First-principles data

S substituting for Co at the coincidence interface of Si-terminated CoSi2(111) with Ta-terminated WC-type TaN(0001), one solute per 0.86 nm² of interface, lattice-matched at 7:12 surface cells with a 10.9° twist, mismatch strain of -2.2% and -2.2% taken up by TaN by GGA-PBEsol (remark: the same calculation in r2SCAN missed its lab check; an idealized interface, with no sites tried inside the TaN; the conductor would break within itself first) => Rice-Wang ΔW<sub>sep</sub> per solute, solute retained on the cleaved TaN surface (< 0 embrittling) -3.62 eV
a-InGaZnO<sub>4</sub> cooled at a rate of 270 × 10¹² K/s, O atom (bonded to 1 Ga and 2 Zn; 2.97 Å from the defect) at an O vacancy (charge 0; the missing O was bonded to 2 Ga and 1 Zn; nearest metals Zn at 1.6 Å, Ga at 1.8 Å, Ga at 1.8 Å, Zn at 3.2 Å and In at 3.4 Å) by HSE06 on r²SCAN geometries (remark: such values missed their lab check; a learned potential made the glass) => ¹⁷O quadrupolar coupling constant C_Q 5.41 MHz
a-SiO<sub>2</sub> with a surface OH coverage of 4.1 per nm², reaction O-H* + MoOCl4 → O-MoOCl3* + HCl at a full inhibitor layer of ethanol (bound by EtOH + OH* → C2H5O* + H2O; 3.4 per nm²), in-plane cell area 1.45 nm² by HSE06-D3(BJ)//r²SCAN+rVV10 (remark: not checked against measurements; one patch of a glass that a learned potential made; the slab has a lower form) => ΔE‡ relative to the separated reactants 1.27 eV, ΔE‡ (from the adsorbed state) 2.06 eV, change in transition-state energy on inhibition, inhibited minus uninhibited, most favourable site on each surface 1.68 eV, ΔE, separated reactants → adsorbed products 0.67 eV, ΔE<sub>rxn</sub> (separated reactants → separated products) 0.23 eV
amorphous indium gallium zinc oxide with an atomic ratio of In:Ga:Zn = 5:1:3, O atom (of a hydroxyl; neighbours Zn at 1.96 Å (which has 4 O), In at 2.10 Å (5 O); H at 0.975 Å; 0.97 Å from the defect) at interstitial H (charge -1; as a hydroxyl; nearest metals Zn at 2.4 Å, Zn at 2.5 Å, In at 2.5 Å, In at 2.9 Å and In at 3.3 Å) by LAK on r²SCAN geometries (remark: such values missed their lab check; a learned potential made the glass; it may ionize in a larger cell; metals trap two of the electrons, and in HSE06 such forms are almost never as stable as charge +1; includes a lasting rearrangement of the glass) => ¹⁷O quadrupolar coupling constant C_Q -6.76 MHz, η<sub>Q</sub> 0.49
pristine RuAl(110), C atom (in C2H6Si; bonded to 3 H and Si; one of 2 alike) of reacted SiMe3Cl (split into C2H6Si (on Ru), CH3 (on Ru) and Cl (on Al and Ru)), surface concentration Γ = 1.00 nm⁻² by PBEsol ΔSCF on r²SCAN+rVV10 geometries (remark: not checked against measurements; other products may be lower) => binding-energy shift ΔE<sub>B</sub> of the C 1s level from that of C bound to 3 H and Si in gaseous (CH3)3SiCl after addition of the adsorbate-free surface's work function φ -1.85 eV
CH<sub>3</sub>CH(a) → CH<sub>3</sub>(a) + CH(a) on the iridium (211) surface by rev-vdW-DF2 (remark: not checked against measurements) => Δ<sub>r</sub>E for separately adsorbed species -0.33 eV
amorphous HfO<sub>2</sub> surface at a coverage of 6.7 OH per nm², N atom (bonded to 2 C and Zr; accepting an H bond from O) of intact adsorbed Zr(NMe2)4, surface concentration Γ = 0.84 nm⁻² by PBEsol ΔSCF on r²SCAN+rVV10 geometries (remark: not checked against measurements; one small patch, and a learned potential made the glass; at best metastable, as a reacted form is lower; a bond of the surface opens) => N 1s core-level shift relative to N bonded to 2 C and Zr in gas-phase Zr(NMe2)4 -0.27 eV
HCN on Al-terminated gamma-TiAl(110) by detailed balance with unit sticking on r²SCAN+rVV10//rev-vdW-DF2 (remark: the same calculation in rev-vdW-DF2 missed its lab check on binding energies; the slab's lower magnetic state isn't used) => lg(k<sub>des</sub>/s⁻¹) at T = 200 °C -10.5, lg(k<sub>des</sub>/s⁻¹) at T = 300 °C -5.7, lg(k<sub>des</sub>/s⁻¹) at T = 400 °C -2.4
gaseous Zr(CF3)(OMe)3 by PBE0-D3(BJ) => Zr-C internuclear separation (center-ligand) 2.334 angstrom, Zr-O internuclear separation (center-ligand) 1.906 angstrom, q<sub>IAO</sub> of the central Zr 1.52 e, Q<sub>Bader</sub> of the central Zr 2.54 e
amorphous In-Zn oxide (In:Zn = 1:3), O atom (bonded to 1 In and 3 Zn; 3.02 Å from the defect) at an O vacancy holding two H (charge 0; as two H on metals; the missing O was bonded to 1 In and 3 Zn; nearest metals Zn at 2.1 Å, Zn at 2.1 Å, Zn at 2.3 Å, In at 2.3 Å and Zn at 3.2 Å) by HSE06 on r²SCAN geometries (remark: such values missed their lab check; a learned potential made the glass) => ¹⁷O quadrupolar coupling constant C_Q -1.47 MHz
gas-phase reaction Al(CH3)2I → Al(CH2)I + CH4 by PBE0-D3(BJ) (remark: the same calculation in ωB97M-V missed its lab check on main-group barriers) => activation enthalpy ΔH‡ at 298 K, one step 321.7 kJ/mol, ΔS‡ at 298 K and 1 bar for one step -7 J/(mol K)
amorphous indium gallium zinc oxide with an atomic ratio of In:Ga:Zn = 3:2:1, O vacancy (charge +1; the missing O was bonded to 3 In and 1 Ga; nearest metals In at 1.6 Å, Ga at 2.0 Å, In at 2.5 Å, In at 2.7 Å and Zn at 3.3 Å) by HSE06 on r²SCAN geometries (remark: not checked against measurements; a learned potential made the glass; it may ionize in a larger cell; this form is never the stable one in HSE06) => RMS field spread σ<sub>B</sub> of the whole In, Ga and H EPR hyperfine pattern about its center of gravity 351.6 mT, rms width of the whole ESR spectrum from In, Ga and H hyperfine coupling with the dominant nucleus omitted 85.7 mT, fractional spin participation ratio in a supercell of approximately 170 atoms 0.106